When the Cu2Mg (10-10) surface in P63/mmc, #194 (12.8 Å thick film) is calculated with r2SCAN+D3(BJ)-ATM, the density of states N(E) averaged over approximately E_F ± 0.2 eV is 0.361 states/eV per atom.
When Ag replacing Si (Ag_Si) in SiC2N4 in Pn-3m, #224 (1 out of 4) is calculated with r²SCAN, the substitutional energy is 7.7 eV.